Calculated properties

According to LDA, a neutral La-on-Nb antisite in LaNb2Al4 in I4/mmm (28-atom cell) has an average DOS within approximately ±0.4 eV of the Fermi level of 0.649 states/eV per atom.

At the LDA level, Pd substituting for Sc in rock-salt ScSe in Fm-3m (1 in 16) (remark: doubtful: it includes the strain energy of another functional's geometry) shows an energy of substitution of 1.77 eV.